PBEsol (partly with r²SCAN force constants) + T-matrix and Boltzmann transport gives Co on the Ge site in zinc-blende Ge0.5Si0.5 (modeled as ordered, uncharged defect, 1 unpaired e⁻) (remark: the same calculation in r2SCAN missed its lab check; leaves out scattering by the defect's spin or reorientation; rough, as its electronic state depends on the k-points; the real, disordered material conducts heat much less well) a threshold defect concentration (lowering the lattice thermal conductivity at 300 K by 10%) of 7.9e+17 cm⁻³ and a threshold defect concentration (lowering the lattice thermal conductivity at 300 K by 50%) of 2.4e+19 cm⁻³. PBEsol (partly with r²SCAN force constants) + T-matrix and Boltzmann transport predicts that Ga on C's site in 4H-SiC (P63mc) (4H polytype, hexagonal (h) C site, neutral, 1 unpaired electron, averaged over directions) (remark: the same calculation in r2SCAN missed its lab check; leaves out scattering by the defect's spin or reorientation; rough, as its electronic state depends on the k-points; sensitive to a small gap between the defect's levels) has a threshold defect concentration (lowering the lattice thermal conductivity at 300 K by 10%) of 8.9e+17 cm⁻³ and a threshold defect concentration (lowering the lattice thermal conductivity at 300 K by 50%) of 2.3e+19 cm⁻³.